Formula  Symmetry  Case  Theory  Remark  Energy of formation [eV]
In6AlAs2Sb5  Cm  neutral In vacancy (site 5 of 6), 42-atom host supercell, chemical potentials taken from the elemental phases  PBEsol  doubtful: it relaxed to a cell whose proportions differ from the given one's by over 8%  2.23
aluminum oxide  Cm  neutral O vacancy (3-fold site), 30-atom supercell, O-rich conditions  r²SCAN  -  7.23
ordered BiSbS0.5Te2.5  -  neutral Bi vacancy (next to 2 S and 4 Te) in a sheet, 20-atom host supercell, chemical potentials taken from the elemental phases  MACE-MPA-0 (machine-learned potential)  doubtful: the cell, or its vacuum, may be too small for this result  1.41
La12InSn3  P4/mmm  neutral O interstitial, 32-atom host supercell, chemical potentials taken from the elemental phases  r²SCAN  -  -4.20
Pb7S5SeTe  Imm2  neutral S vacancy (site 2 of 5), 28-atom host supercell, chemical potentials taken from the elemental phases  LDA  doubtful: it includes the strain energy of another functional's geometry  2.65
Ag11CuSn3Sb  Pmm2  neutral Sn vacancy (next to 12 Ag), 32-atom host supercell, chemical potentials taken from the elemental phases  HSE06  doubtful: it includes the strain energy of another functional's geometry  1.13
TlAlI4  P21/c  neutral He interstitial, 24-atom host supercell, chemical potentials taken from the elemental phases  revTPSS  doubtful: it includes the strain energy of another functional's geometry  0.05
barium indate  Pmm2  neutral H interstitial, 36-atom host supercell, chemical potentials taken from the elemental phases  PBEsol  -  -0.40
In2PAs  Pca21  neutral P vacancy, 32-atom cell, from the pure elements  HSE06  doubtful: it includes the strain energy of another functional's geometry  1.96
Sn2Si5Ge7  P1  neutral Ge vacancy (site 7 of 7), 28-atom host supercell, chemical potentials taken from the elemental phases  PET-OMat-S (machine-learned potential)  -  1.93
Y2Rh3PdIn2  P3m1  neutral antisite In on the Pd sublattice, 32-atom host supercell, chemical potentials taken from the elemental phases  HSE06  doubtful: it includes the strain energy of another functional's geometry  0.66
AuCu3  I4/mmm  neutral Cu vacancy (site 1 of 2), 32-atom supercell, Cu-rich conditions  PET-MAD-S 1.6 (machine-learned potential)  -  0.94